Computed values

HgCd2BeTe4 (space group P-42m)
functional: r2SCAN+rVV10
volume per atom: 29.9 A^3/atom

Hf₂SBr₂ (0001) (space group P6₃/mmc, no. 194)
functional: r2SCAN+D4
surface formation energy: 0.11 J/m2